DFT results

With DFT (r2SCAN), we obtain for Gd4PtCd (F-43m) a volume magnetization μ_0M of 0.27 T and a degree of spin polarisation at the Fermi energy of 18 %.